Computed values

- hafnium silicate [I4$_1$/amd], $\mathrm{H_{i}}$-$\mathrm{B_{Si}}$ complex, charge +1, spin 1/2, about C1 symmetry, nucleus: O with 1 B at 1.42 Å and 2 Hf at 2.15 to 2.22 Å, 2.49 Å from the atom with the most spin: PBEsol on HSE06 geometries ¹⁷O A$_{iso}$ -4.17 MHz, ¹⁷O anisotropic hfi parameter (A∥ − a)/2 -13.2 MHz, electric quadrupole interaction constant eQV_zz/h of O-17 -3.13 MHz, integrated spin magnetization in the atom's Voronoi volume 0.084 electrons
- non-crystalline Ga-Zn oxide of metal composition Ga:Zn = 5:1, O atom (bonded to 3 Ga at 1.84 to 1.95 Å), quenched structure 6, no defects: r²SCAN (remark: such values missed their lab check; a learned potential made the glass) C_Q(¹⁷O) 5.57 MHz, asymmetry parameter of the nuclear quadrupole interaction 0.38
- H-covered Ge(111), reaction GeH4(g) + H* → GeH3* + H2(g) (exchange with a surface group; the molecule's Ge atom gives one of its own H atoms to the leaving group, and takes the surface's) at a surface Ge atom, 1.25 nm² cell: transition-state theory on RPBE//r2SCAN+rVV10 (remark: not checked against measurements) common logarithm of the barrier-crossing frequency per free site, in s⁻¹, from the gas at 1 Torr and 300 °C -13.1, common logarithm of the barrier-crossing frequency per free site, in s⁻¹, from the gas at 1 Torr and 400 °C -10.4, common logarithm of the barrier-crossing frequency per free site, in s⁻¹, from the gas at 1 Torr and 500 °C -8.3
- amorphous In-Ga-Zn-O (In:Ga:Zn = 1:1:2), In atom (bonded to 5 O at 2.07 to 2.20 Å), quenched structure 8, no defects: HSE06 on r2SCAN geometries (remark: such values missed their lab check, which had only other elements; a learned potential made the glass) ¹¹⁵In C_Q 244 MHz
- ($\bar{1}$11) face of monoclinic-phase ZrO$_2$ hydroxylated to 2.3 terminal and 2.3 bridging OH nm⁻² with 2.3 coadsorbed H$_2$O nm⁻², N atom (in C9H24HfN3; bonded to 2 C and Hf; one of 2 alike) of the adsorbed product of the step O-H* + Hf(NEtMe)4 → O-Hf(NEtMe)3* + HNEtMe, surface coverage 0.75 nm⁻²: HSE06 ΔSCF on r2SCAN+rVV10 geometries (remark: not checked against measurements; the product may have lower forms) ΔBE(N 1s) relative to N bonded to 2 C and 1 Hf in Hf(NEtMe)4(g) -0.78 eV
- Ga on Hf's site near the interface of amorphous HfO2 on amorphous In3GaZn2O8, 1.9 Å into the amorphous HfO2 from interface 1, at a site bonded to 8 O: HISS (remark: one site in one model; a metastable level in HSE06; includes a wider rearrangement of the stack; involves a charge at which the stack's own anions bond to each other; not converged with the cell's size; the same calculation in HSE06 missed its lab check) thermodynamic transition level ε(+1/0) relative to the valence band maximum of amorphous In$_3$GaZn$_2$O$_8$ 2.57 eV
- amorphous In-Ga-Zn-O (In:Ga:Zn = 3:1:1), O atom (bonded to 2 In and 1 Ga; 2.68 Å from the defect) at interstitial H (charge -1; as H on metal; nearest metals Zn at 1.6 Å, In at 2.0 Å, In at 2.7 Å, Ga at 3.1 Å and In at 3.4 Å): LAK on r2SCAN geometries (remark: such values missed their lab check; a learned potential made the glass; usually not the lowest form at this charge) C_Q(¹⁷O) 2.85 MHz
- TS of the protolysis MoO$_2$Br$_2$(g) + CH$_3$CH$_2$OH(g) → MoO$_2$(CH$_3$CH$_2$O)Br(g) + HBr(g), on the singlet surface: ωB97X-D3(BJ) breaking molybdenum–bromine bond distance 2.97 Å, Mo-Br Mayer bond order (breaking bond) 0.40, breaking hydrogen–oxygen bond distance 1.34 Å, H-O Mayer bond order (breaking bond) 0.26, interatomic distance R(Mo-O) of the incipient bond 1.96 Å, MBO of the forming Mo–O bond 0.67
- diamond cubic silicon [Fd$\bar{3}$m], $\mathrm{Cl_{Si}}$, charge 0, spin 1/2, about C1 symmetry, nucleus: Si with 3 Si at 2.31 to 2.32 Å, with the most spin: PBEsol on HSE06 geometries (remark: may be spin-contaminated; the isotropic part lacks core polarization) Si-29 contact hyperfine constant -147 MHz, anisotropic ²⁹Si hyperfine constant b (A∥ = a + 2b) -31.2 MHz
- B atom on the Si dangling-bond site, back-bonded to two Si and one O, near the Al$_2$O$_3$/Si(001) interface, 0.6 Å into the silicon from its upper (001) interface with Al$_2$O$_3$ (interface 1): HISS (remark: one site in one model; not checked against measurements) passivation reaction energy (negative if exothermic) exchanging atoms with α-rhombohedral B and Si (Fermi level at mid-gap of Si) -0.15 eV
- HfO2 [Pca21], interstitial O next to interstitial O, charge +1, spin 1/2, about C1 symmetry, nucleus: O with 3 Hf at 2.04 to 2.18 Å, 2.44 Å from the atom with the most spin: HSE06 (remark: this charge is never the stable one; the electron may be partly the host's own) ¹⁷O HFC principal value A$_{ii}$ (lowest in magnitude) 2.54 MHz, principal component of A(¹⁷O) with the second-largest magnitude 2.88 MHz, largest-magnitude principal value of the ¹⁷O hyperfine tensor -24.1 MHz, core correction A$_{1c}$ to the ¹⁷O Fermi-contact hyperfine coupling 7.30 MHz
- Si–Si bond oxidation by H$_2$O$_2$ in the presence of NH$_3$ in water (SiH(SiH$_3$)F-SiH$_3$ cluster model of Si), nonconcerted oxidation, 3 additional explicit H₂O, 1 M preformed etchant complex: ωB97M-V/C-PCM//B3LYP-D4 (remark: this method missed its lab check; no saddle was found, so a constrained structure stands in for it) ΔG‡(TS1) vs. separated reactants (Si–O formation + H transfer, 25 °C) 38.0 kJ mol⁻¹
- clean TiN(100) surface, C atom (in C2H6N; bonded to 3 H and N; C-N 1.46 Å; one of 3 alike) of the adsorbed product of the step Hf(NMe2)3* → Hf(NMe2)2* + NMe2* (earlier: Hf(NMe2)4 dissociates at its bond to NMe2), surface coverage 0.86 nm⁻²: r2SCAN on r2SCAN+rVV10 geometries (remark: the program warned about the relaxation's electronic state; the product may have lower forms) C Bader charge (ground state) 0.43 e, net Bader charge of the core-ionized carbon atom, core-hole charge included -0.74 e, screening electrons gained by the adsorbate with the core hole (Bader count, which overstates charge transfer) 0.60, range of initial-state C 1s core-level shifts among like atoms (max − min) 0.26 eV
- tetragonal (P42/nmc) ZrO2 with Al on 6.25% of the cation sites and W on 3.12% of the cation sites, stress-free, one quasi-random Zr29Al2WO64 cell: r²SCAN (remark: the same calculation in r2SCAN+rVV10 missed its lab check; the tetragonal cell is distorted, and is tetragonal only on average) relative energy (polar Pca2_1 phase = 0) -12.7 meV per formula unit
- SiHCl$_3$ adsorbed on Si-terminated Mo$_3$Si(110) precovered with 16.3 O per nm², in-plane cell area 1.35 nm²: r2SCAN+rVV10//rev-vdW-DF2 (remark: the same calculation in rev-vdW-DF2 missed its lab check on clean surfaces; the surface itself rearranges; the layer rearranges into a lower form than its reference; the search may have missed a lower arrangement of the layer; may include a further rebuilding of the surface) adsorption energy (negative values indicate binding) -0.46 eV
- α-gallium nitride, $\mathrm{H_{i}}$-$\mathrm{O_{N}}$ complex, N↑ − N↓ equivalent to 0 μB at q = +2 and 1 μB at q = +1, higher-lying local minimum at q = +2: r2SCAN + one-dimensional multiphonon theory with HSE06 coupling (remark: one charge is never the lowest (negative U); the pair isn't bound at some charges; from an extrapolated curve; such values missed their lab check badly, and real capture can be far faster) electron capture cross-section σ$_n$ at 300 K via direct multiphonon emission, defect charge q = +2 before capture 5.3e-15 cm²
- La substituting for Hf at the 180° domain wall on (010) in ferroelectric orthorhombic (Pca2_1) HfO$_2$, in-register polar layers, tetragonal pattern unchanged, biaxial strain -2% in the plane normal to the polar axis, defect charge -1, non-polar parent-cell position (0, 0, 0), 1 defect/52 Å² of wall: r2SCAN+rVV10 (remark: not checked against measurements; uncorrected for its images' field, which can attract the wall) absolute energy difference between the two domains 0.000 eV
- OH-terminated α-cristobalite SiO$_2$(101), 4.9 single SiOH/nm², reaction O-WCl4* + H2 → O-WHCl3* + HCl (co-reactant's ligand exchange; following O-H* + WCl5 → O-WCl4* + HCl; the grafted W is bonded to one O and one OH of the surface), A = 1.63 nm² per surface cell: HSE06-D3(BJ)//r2SCAN+rVV10 with a ωB97M-V cluster correction (remark: not checked against measurements) energy of adsorption before reaction, with negative values for bound states -0.11 eV, reaction energy from separated reactants to separated products 0.83 eV, reaction energy ΔE, separated reactants → adsorbed products (before desorption) 0.58 eV, ΔE$_{des}$ of the gaseous product 0.25 eV
- Al$_7$BN$_8$ [Cm], $\mathrm{Co_{Al}}$, ordered compound, not a random alloy, Wyckoff site 4b, 4 × N at d$_{avg}$ = 1.90 Å: r²SCAN distance between Co and its nearest neighbor N in the +3 charge state 1.82 Å, distance of the Co atom from the lattice site, charge +3 0.17 Å, distance between Co and its nearest neighbor N in the +2 charge state 1.71 Å, distance of the Co atom from the lattice site, charge +2 0.16 Å, distance between Co and its nearest neighbor N in the 0 charge state 1.92 Å, distance of the Co atom from the lattice site, charge 0 0.03 Å
- zinc-blende GaAs [F-43m], C on As's site next to a vacancy of As, net spin 1 μB at charge -1 and 0 μB at charge -2: DD-r2SCAN (remark: one charge is never the lowest (negative U); the pair isn't bound at some charges; one vibration describes it poorly; such values missed their lab check) mean number of phonons emitted (Huang–Rhys factor) on relaxing in charge state -1 from the charge -2 geometry 64, effective harmonic phonon energy of the q = -1 potential energy curve in the -1/-2 configuration coordinate diagram 11 meV, mean number of phonons emitted (Huang–Rhys factor) on relaxing in charge state -2 from the charge -1 geometry 34, effective harmonic phonon energy of the q = -2 potential energy curve in the -1/-2 configuration coordinate diagram 12 meV
- β-Si3N4(0001) with 6.0 F and 6.0 NH per nm², Cl atom (bonded to Al; accepting an H bond from N) of intact adsorbed AlMe2Cl, coverage 0.67 per nm²: r2SCAN ΔSCF on r2SCAN+rVV10 geometries (remark: its lab check passed, but had no case like this) Cl 2p3/2 core ionization energy (relative to the vacuum level of the surface with no adsorbate, calibrated using one experimental peak) 204.03 eV
- amorphous In-Zn oxide (In:Zn = 1:1), In atom (bonded to 4 O; 3.77 Å from the defect) at an O vacancy holding one H (charge -1; as H on metal; the missing O was bonded to 3 In; nearest metals In at 2.1 Å, In at 2.2 Å, In at 2.3 Å, Zn at 3.1 Å and Zn at 3.2 Å): r²SCAN (remark: not checked against measurements; a learned potential made the glass; it may ionize in a larger cell; metals trap two of the electrons, and in HSE06 such forms are almost never as stable as charge +1; without the cell's charged background, about 0.2 eV higher per unit of positive charge; with the core hole its sign may differ) initial-state In 1s core-level binding energy shift relative to the In average in the defect-free film 0.39 eV, ΔE$_B$(In 1s, initial state) with respect to the same site in the defect-free cell -0.09 eV
- amorphous In-Ga-Zn-O (In:Ga:Zn = 2:3:1), H atom (neighbours In at 1.83 Å (which has 5 O), In at 2.10 Å (5 O); nearest O at 2.49 and 2.59 Å) at an O vacancy holding two H (charge 0; as two H on metals; the missing O was bonded to 1 In and 2 Ga; nearest metals Ga at 1.8 Å, In at 2.2 Å, Ga at 2.4 Å, Ga at 3.4 Å and Ga at 3.8 Å): LAK on r2SCAN geometries (remark: such values missed their lab check, which had only other elements; a learned potential made the glass) ²H QCC (C_Q) 0.039 MHz, asymmetry parameter of the nuclear quadrupole interaction 0.65
- amorphous La2Si2O7, reaction La-O + NH3 → La-NH2 + H-O of one molecule with one La-O bond, at one 2.36 Å bond picked for a low transition state, with the attacked La bonded to 7 O, and the leaving O to 3 La at angles of 109° and 110° to the bond: r2SCAN+rVV10 (remark: a learned potential made the glass; other bonds change too; the attacked bond doesn't fully break) zero-point energy correction to the transition-state energy relative to the free gas and the empty glass -0.02 eV, ΔZPE of reaction (vs. free molecule + bare glass) 0.08 eV